Cu2ZnMn3O8 (P4332) | r²SCAN+U | shear modulus: 62 GPa | Young's modulus: 165 GPa
orthorhombic AlCoFe2 (Immm, No. 71) | r2SCAN meta-GGA | density: 6.94 g/cm³ | energy above competing phases: 51 meV/atom | cohesive energy: 4.65 eV/atom | states at Fermi level: 0.57 per eV per atom
Sr2TmNbO6 (Imm2), gap: HSE06, wavelength: 193, thickness: 500 | r²SCAN with independent particles and HSE06's gap, at long wavelengths | long-wave refractive index by independent particles: 1.99 | long-wave birefringence by independent particles: 0.005
cubic Os7Er4Ge6 (Im-3m, No. 229) | r2SCAN meta-GGA | volume: 16.7 Å³/atom
tetragonal InKTe2 (I4/mcm, No. 140) | r²SCAN+rVV10 | density: 4.98 g/cm³ | energy above competing phases: -91 meV/atom | cohesive energy: 3.01 eV/atom
tetragonal ZnCuAgSiTe4 (I-4, No. 82) | r²SCAN+rVV10 | energy of formation: -0.18 eV/atom
orthorhombic CaO3 (Aea2, No. 41) | G0W0 from r²SCAN | computed least direct gap by G0W0 with spin-orbit coupling: 6.03 eV | computed excess of the least direct gap over the band gap by G0W0 with spin-orbit coupling: 0.00 eV
orthorhombic Pd2Mn (Pnma, No. 62) | r2SCAN meta-GGA | ratio of the second-greatest to the greatest of the three principal plasma energies: 0.78 | share of sunlight that a flat surface absorbs: 38 % | transmittance of daylight through a film 10 nm thick: 19 % | plasmonic quality −ε1/ε2 at 300 nm: 0.653 | reflectance at 300 nm: 57 % | contrast of the reflectance between polarisations at 300 nm: 6 points